{"compound": "orthorhombic CuHf4Si3", "space_group": "Pmm2", "method": "r2SCAN", "ΔHf [eV atom⁻¹]": -0.72}
{"compound": "triclinic C16H36I8N4O4Pb3", "space_group": "P-1", "method": "r²SCAN+rVV10", "electron effective mass at 17° from [101] [mₑ]": 3.4, "electron effective mass at 6° from [1−1−1] [mₑ]": 6.4, "electron effective mass at 12° from [11−1] [mₑ]": 17}